Calculated properties

Within HSE06, rubidium gold carbide (RbAuC2) in P4/mmm, #123 is found to have an E_f of 0.15 eV atom⁻¹.

Sc5AgSeS7 in R3m was studied in PET-OMat-S (machine-learned potential), where its E_f equals -1.67 eV atom⁻¹.

CdSeO4 in Pmn21, #31 was studied in PBEsol, where its E_f equals -0.90 eV atom⁻¹. Experimentally, CdSeO4 (phase not stated) has a formation enthalpy of -151.3 kcal/mol (298 K).

Mg2SnS2Te in I4/mmm, #139 was studied in PBEsol, where its E_f equals -0.82 eV atom⁻¹.

the W-Ti-Pt compound WTiPt2 in Cmmm, #65 was studied in rSCAN, where its E_f equals -0.60 eV atom⁻¹.

Within LAK, strontium silver sulfide (SrAg2S2) in I41/amd, #141 (remark: doubtful: it includes the strain energy of another functional's geometry) is found to have an E_f of -1.13 eV atom⁻¹.

sodium scandium niobium oxide (NaSc2NbO6) in R3, #146 was studied in MACE-MPA-0 (machine-learned potential), where its E_f equals -3.10 eV atom⁻¹.

Within vdW-DF2, the Co-Ag compound CoAg7 in I4/mmm, #139 (remark: doubtful: it includes the strain energy of another functional's geometry) is found to have an E_f of 0.32 eV atom⁻¹.

Cu2ZnSnS2Se2 in P1, #1 (P1 ordered phase, 50% dissimilar pairs) was studied in PET-OMat-S (machine-learned potential), where its E_f equals -0.42 eV atom⁻¹.

ordered MoS0.5Te1.5 in P-6m2, #187 (P3m1 ordered phase, 12% dissimilar pairs) was studied in rev-vdW-DF2, where its E_f equals -0.39 eV atom⁻¹.

sodium beryllium phosphide (NaBeP) in P63/mmc, #194 was studied in LDA, where its E_f equals -0.48 eV atom⁻¹.

Within SevenNet-0 (machine-learned potential), lanthanum copper nitride (La2CuN3) in Immm, #71 is found to have an E_f of -0.81 eV atom⁻¹.

the Sr-Li-Al compound Sr2LiAl7 in P-4m2, #115 was studied in OFR2, where its E_f equals -0.26 eV atom⁻¹.

lithium thallium gallium selenide (Li2TlGaSe4) in Ama2, #40 was studied in OFR2 (remark: doubtful: it includes the strain energy of another functional's geometry), where its E_f equals -0.78 eV atom⁻¹.

Within LDA, barium ruthenium nitride (Ba2RuN2) in I4/mmm, #139 (remark: doubtful: it includes the strain energy of another functional's geometry) is found to have an E_f of -0.54 eV atom⁻¹.

zirconium ruthenium aluminum carbide (Zr4RuAlC2) in P-6m2, #187 was studied in SCAN (remark: doubtful: it includes the strain energy of another functional's geometry), where its E_f equals -0.67 eV atom⁻¹.